Within r2SCAN meta-GGA, Al-site Li paired with Al-site Li in wurtzite AlN [P63mc] (ground-state structure at each charge state q) (remark: the spin is unsure; the pair may not be bound; its two charges lie on unlike sites or axes; not checked against measurements) is found to have a charge-state transition level (-/2-) referenced to the VBM of 0.76 eV, a pressure coefficient of ε(-1/-2) − E_V of -10 meV/GPa and a ∂(E_CBM − ε(-1/-2))/∂P of 52 meV/GPa.
the reaction SiH2Cl2* → SiH2Cl* + Cl* on Si-terminated CoSi2(111) precovered with 3.4 (EtCp) per nm² (1.49 nm² cell) was studied in RPBE//rev-vdW-DF2 (remark: the layer has a lower arrangement that the search missed; the clean surface was searched harder than the layer; only an estimate, as no saddle converged; the clean surface's cell may differ in width), where its transition-state energy relative to that on the clean surface, both referenced to the gas phase equals 1.67 eV.